Simulation summary

cubic SiC (3C, F-43m) with 3.12% of the silicon atoms replaced by magnesium (1.5×10²¹ cm⁻³) (periodic doping, neutral charge state, lattice vectors held at pristine r2SCAN values, -43m symmetry at the dopant) was studied in DFT-r2SCAN (remark: not checked against measurements), where its mean radius R_1 of the first coordination shell of Mg equals 2.097 Å, its displacement of the Mg atom from its ideal lattice site equals 0.00 Å, its total moment μ_tot per dopant equals 2 Bohr magnetons and its mean radius R_1 of the replaced atom's first coordination shell in the dopant-free host equals 1.887 Å.